{"formula": "CaCu4Sb2", "sg": "R-3m", "xc": "r2SCAN", "unscreened plasma energy of free electrons [eV]": 3.71, "least unscreened plasma energy over polarisations [eV]": 3.44, "lowest plasmon [eV]": 13.83, "sunlight absorbed by an opaque piece [%]": 54, "daylight through a 10 nm film [%]": 24, "width of hyperbolic range [eV]": 0.00}